Calculated properties

ωB97X-D3(BJ) predicts that gaseous NiO(OH)⁺ (quintet, cation of: hydroxooxonickel) (remark: a ground state's spin is unsure) has a zero-point energy E$_{ZP}$ of 0.341 eV.
LAK on r2SCAN geometries predicts that an O atom (bonded to 2 In and 2 Zn; 3.19 Å from the defect) at interstitial H (charge -1; as a hydroxyl; nearest metals Zn at 2.5 Å, Zn at 2.5 Å, Zn at 2.6 Å, In at 2.6 Å and In at 2.6 Å) in amorphous ternary oxide containing indium and zinc in a mole ratio of 1 to 1 (remark: such values missed their lab check; a learned potential made the glass; metals trap two of the electrons, and in HSE06 such forms are almost never as stable as charge +1) has a ¹⁷O C_Q of -0.95 MHz.
ωB97M-V//ωB97X-D3(BJ) gives the polar dissociation of an isolated SiCl$_3$I molecule to SiCl$_3$⁺ and I⁻ by electron impact (remark: not checked against measurements) a thermodynamic threshold (T = 0 K) of 7.90 eV.
PBEsol on r2SCAN+rVV10 geometries predicts that a freestanding ZrO$_2$ membrane with (010) faces and 6 cation layers, derived from the monoclinic P21/c polymorph (each surface carrying 2 added H$_2$O per 27 Å²) (remark: not checked against measurements) has a ΔE vs. bulk m-phase (P21/c) and free H$_2$O at 0 K of -54.9 meV per cation.
r2SCAN+rVV10 predicts that wurtzite Al$_{0.75}$Sc$_{0.25}$N doped with 16.7% Y on the cation sites ((0001)-oriented film at -1% biaxial strain, single Al$_{28}$Sc$_{12}$Y$_8$N$_{48}$ special quasirandom structure) (remark: this method missed its lab check) has a basal-plane high-frequency permittivity ε$_∞$,11, 3 ∥ c of 5.23 and an ε$_{zz}$^∞ (z ∥ c) of 5.40.
PBE0-D3(BJ)//ωB97X-D3(BJ) gives dissociative electron ionisation of isolated TaCl$_5$(OH$_2$) (products: TaCl$_5$, H$_2$O⁺, 2 e⁻) (remark: not checked against measurements) a thermodynamic threshold (T = 0 K) of 13.09 eV.
r²SCAN predicts that an In atom (bonded to 5 O; to 4 O without the defect; 3.01 Å from the defect) at interstitial H (charge +1; as a hydroxyl; nearest metals Ga at 2.4 Å, In at 2.6 Å, In at 2.7 Å, In at 3.0 Å and Ga at 3.3 Å) in non-crystalline In–Ga–Zn oxide with [In]:[Ga]:[Zn] = 2:2:1 (remark: not checked against measurements; a learned potential made the glass; includes a lasting rearrangement of the glass; without the cell's charged background, about 0.2 eV higher per unit of positive charge; with the core hole its sign may differ) has an In 1s BE shift (initial state only) vs. mean In BE of the defect-free film of 0.16 eV and a defect-induced initial-state shift in the In 1s binding energy of the same atom of 0.25 eV.
transition-state theory on RPBE//r2SCAN+rVV10 predicts that the reaction H2O(g) → OH* + H* (dissociative adsorption) at neighbouring atoms of two dimers in one row (bare Si and bare Si) on otherwise H-terminated Si(001)-(2×1) (2.36 nm² simulation cell) (remark: r2SCAN+rVV10 missed its lab check on barriers) has a common logarithm of the barrier-crossing frequency per free site, in s⁻¹, from the gas at 1 Torr and 1000 °C of 3.8.
ωB97M-V//ωB97X-D3(BJ) gives the gas-phase protolysis Mo(CH2CHCH2)Cp(CO)2 + CH3OH → Mo(CH3O)Cp(CO)2 + CH3CHCH2 (remark: this method missed its lab check on transition metals' reaction enthalpies) a ΔH$_{rxn}$ at 298 K of 49.5 kJ/mol, a reaction free energy ΔG at 100 °C and 1 bar of 38.2 kJ/mol, a reaction free energy ΔG at 200 °C and 1 bar of 35.5 kJ/mol, a reaction free energy ΔG at 300 °C and 1 bar of 32.9 kJ/mol and a reaction free energy ΔG at 400 °C and 1 bar of 30.3 kJ/mol.
ωB97M-V//ωB97X-D3(BJ) predicts that gaseous ZrOF (name: fluorooxozirconium) has a weight of Zr-centered 5s orbitals in the relaxed anion's excess-electron orbital of 70 %, a weight of Zr-centered 4d orbitals in the relaxed anion's excess-electron orbital of 16 %, a weight of the relaxed anion's excess-electron orbital outside the span of the occupied free-atom shells of 12 % and a root-mean-square (RMS) radius of the orbital occupied by the extra electron in the geometry-optimized anion of 2.3 Å.
r²SCAN predicts that Cl bound to the Rh vacancy in AlRh [Pm$\bar{3}$m] (Cl coordinated by 8 Al and 5 Rh, vacancy formation energy included, Cl from HCl releasing H$_2$, removed Rh referenced to elemental Rh) (remark: not checked against measurements) has a solution energy E$_{sol}$ excluding zero-point energy of 5.81 eV and a solution energy E$_{sol}$ including zero-point energy of 5.79 eV.
PBEsol + Kubo-Greenwood predicts that amorphous Al3Sc (melt-quenched, atoms at rest) (remark: the same calculation in r2SCAN missed its lab check on glasses; a learned potential made the glass) has a ρ$_0$ of 109 μΩ-cm.